formula  symmetry  case  theory  remark  result
In2AlGa2P3S3  Pmm2  -  LDA  doubtful: it includes the strain energy of another functional's geometry  alloy formation enthalpy from the Pmm2 parent compounds In2Ga3P3S3 and In2Al3P3S3 11.01 meV atom⁻¹
Rb2Cd2SSe2  C2/m  neutral Cd vacancy, 28-atom cell  HSE06  doubtful: the moment doesn't fit the electron count, so bands are partly filled on this k-mesh  calculated widest gap in the density of states around EF 1.745 eV; calculated E_LUMO − E_HOMO 0.000 eV; net spin magnetic moment per cell 1 Bohr magnetons; largest on-site spin moment 0.463 Bohr magnetons
monoclinic RaCoN3(010) surface  C2/m  4.5 Å film  HISS  -  electron affinity (EA) 1.56 eV
orthorhombic BaUSi2O8  Cmcm  V_O^0 center (site 2 of 5), 24-atom cell  PBEsol  doubtful: differences from other cells or methods may come from unequal k-meshes, smearings or other settings  largest on-site spin moment 1.065 Bohr magnetons
β-LiPb  Pm-3m  -  r²SCAN+rVV10  -  density of states N(E) averaged over approximately EF ± 0.4 eV 0.304 states/eV per atom
rhombohedral CdCoC2O6  R-3  C_Cd^0 center, 40-atom cell, from the pure elements  HSE06  -  formation energy 7.26 eV
cubic HfV2O7  Pa-3  Bi_V center, 1 in 8  HSE06  -  calculated widest gap in the density of states around EF 3.535 eV; calculated E_LUMO − E_HOMO 3.535 eV
monoclinic InGa3Al2P6(100) surface  C2  11.7 Å film  r2SCAN  -  electron affinity (EA) 4.24 eV
rhombohedral Y3Pd2  R-3  H_i^0 center, 30-atom cell  r2SCAN  -  displacement d_max of the most displaced host atom 0.014 Å
zinc blende BP(110) surface  -  14.4 Å film  r²SCAN+rVV10  doubtful: it includes the strain energy of another functional's geometry  E_surf 2.31 J/m2
monoclinic In5Al2NP6  Cm  -  HSE06  doubtful: it includes the strain energy of another functional's geometry  enthalpy of formation -0.34 eV atom⁻¹
monoclinic Ca4Zn3Cu3Al2  Pm  -  HSE06  -  volume per atom 19.8 Å3/atom
trigonal TaSi2  P3212  La_Ta center, 1 in 9  r2SCAN  -  density of states N(E) averaged over approximately EF ± 0.4 eV 0.271 states/eV per atom
monoclinic Ru2P3N  Pm  -  PBEsol  -  enthalpy of formation -0.33 eV atom⁻¹
Ag2ZnSiS4  Pc  Se substituting for S (site 2 of 4), 1 in 16  PET-OMat-S (machine-learned potential)  -  ΔE_sub 0.27 eV
tetragonal Ta3Al2(100) surface  P4/mbm  6.9 Å film  HSE06  -  density of states N(E) averaged over approximately EF ± 0.2 eV 0.553 states/eV per atom